DFT results

| formula | system | method | remark | result |
|---|---|---|---|---|
| CH3C(C)CHCC on O-precovered Ru(0001) (11.8 O/nm²) | cell cross-section 1.02 nm^2 | rev-vdW-DF2 | this method missed its lab check on clean surfaces | E_f (vs. CH4(g), H2(g)) 7.77 eV; shift in adsorption energy vs. the clean surface (positive if weaker) 2.28 eV |
| Mo(cyclo[C(CH2)CHCHCHCHCH])(PhMe) adsorbed on Mo(110) | - | r2SCAN+rVV10//rev-vdW-DF2 | the same calculation in rev-vdW-DF2 missed its lab check | formation energy w.r.t. Mo(s) + CH4(g) + H2(g) 11.60 eV |
| O interstitial in amorphous InGaZnO4 (cooling rate 270 K/ps) | at a site where it rests at charge 0 as a peroxide ion, with O bonded to Ga at 1.90 Å, Ga at 2.04 Å, and O bonded to In at 2.31 Å, Zn at 2.31 Å, In at 2.63 Å, Fermi level at the conduction band minimum, against ½O2 | DD-PBE0 | a learned potential made the glass; not checked against measurements, and a related check on crystals missed; one site in one model | formation energy of the defect in the 0 charge state 0.89 eV; formation energy of the defect in the -2 charge state -1.81 eV |
| adsorbed Rh(cyclo-C(CHCH3)CHCHCHCH) on the (111) facet of rhodium | - | optB88-vdW//rev-vdW-DF2 | the same calculation in rev-vdW-DF2 missed its lab check | formation energy w.r.t. Rh(s) + CH4(g) + H2(g) 6.26 eV |
| CH3NC(CH3)NC adsorbed on Ir(111) | - | optB88-vdW//rev-vdW-DF2 | the same calculation in rev-vdW-DF2 missed its lab check | ΔEf (vs. CH4(g), NH3(g), H2(g)) 3.82 eV |